{"compound": "Mg4CdTe5", "space_group": "P3m1, No. 156", "system": "free holes", "method": "HSE06 + spin-orbit coupling", "Seebeck coefficient at 900 K (doping 1e+18 per cm³) [μV/K]": 536, "Seebeck coefficient at 900 K (doping 1e+19 per cm³) [μV/K]": 342, "Seebeck coefficient at 900 K (doping 1e+20 per cm³) [μV/K]": 176, "Seebeck coefficient at 900 K (doping 1e+21 per cm³) [μV/K]": 80}
{"compound": "BaCaCo2F8", "space_group": "P-1, No. 2", "method": "r2SCAN+U", "mean phonon frequency (Ba) [cm-1]": 103, "mean phonon frequency (Ca) [cm-1]": 219, "mean phonon frequency (Co) [cm-1]": 202, "mean phonon frequency (F) [cm-1]": 265}
{"compound": "stillwellite-type LaSiBO5", "space_group": "P3_121, No. 152", "method": "r²SCAN", "remark": "has imaginary modes", "electronic permittivity": 3.29, "refractive index": 1.81, "birefringence": 0.009, "reflectance below the gap": 0.084, "electronic polarisability [Å³ per formula unit]": 9.48, "highest polar longitudinal frequency [cm-1]": 1132}
{"compound": "lithium triniobate", "space_group": "P2_1/c, No. 14", "system": "at 300 K", "method": "r²SCAN", "frequency below which heat is carried in 100 nm grains (50%) [cm-1]": 66, "frequency below which heat is carried in 100 nm grains (90%) [cm-1]": 180}